Computed values

Ca3YB8O15N (P6_3, hexagonal) | r²SCAN | bulk modulus 170 GPa
TlInS2-II (R-3m, rhombohedral) | GGA-PBEsol | bulk modulus 55 GPa
BaLa4Ti4O15 (P-3c1) | r²SCAN | bulk modulus 167 GPa
Sc7MoN8 (P4/mmm, tetragonal) | GGA-PBEsol | bulk modulus 230 GPa
Zn3Ru8Te19 (Cmc21) | r2SCAN+rVV10 | bulk modulus 101 GPa
ReRuSi2 (Fm-3m) | GGA-PBEsol | bulk modulus 285 GPa
Rb3KLi2Fe2F12 (P4/nmm, tetragonal) | r²SCAN | bulk modulus 50 GPa
W7Se6S8 (P-62c) | r2SCAN+rVV10 | bulk modulus 51 GPa
AgCr(SeO3)2 (R-3) | r²SCAN | bulk modulus 79 GPa
Nb4C3S (P6_3/mmc, hexagonal) | r²SCAN | bulk modulus 255 GPa
perovskite-type RbTaO3 | r²SCAN | bulk modulus 206 GPa
BeGeB2P4 (I-4, tetragonal) | r²SCAN | bulk modulus 125 GPa
CaCu2O2 (Pnma, orthorhombic) | r2SCAN+U | bulk modulus 89 GPa
Zr3TiTa16N24 (P312, trigonal) | r²SCAN | bulk modulus 295 GPa
MnTiO4 (Pmc2_1, orthorhombic) | r2SCAN+U | bulk modulus 134 GPa
Li4C4Sb (P2_1/m, monoclinic) | GGA-PBEsol | bulk modulus 80 GPa
MgCd3 (Pm-3m, cubic) | r²SCAN | bulk modulus 53 GPa [experiment: MgCd3 (P63/mmc): bulk modulus = 40.1 GPa (Voigt average from measured stiffnesses)]
CsBaVO4 (Pnma, orthorhombic) | r²SCAN | bulk modulus 50 GPa
MgGaSiAs3 (C222_1, orthorhombic) | r2SCAN+rVV10 | bulk modulus 69 GPa
RbTl2LaS3 (P2_1/m, monoclinic) | r2SCAN+rVV10 | bulk modulus 22 GPa
TiTa3 (R3m, rhombohedral) | r²SCAN | bulk modulus 177 GPa
TiGeVO6 (Pna2_1, orthorhombic) | r2SCAN+U | bulk modulus 240 GPa
Sr4O3 (R-3m, rhombohedral) | r2SCAN+rVV10 | bulk modulus 58 GPa
RbNiN2 (P4/mmm, tetragonal) | r²SCAN | bulk modulus 47 GPa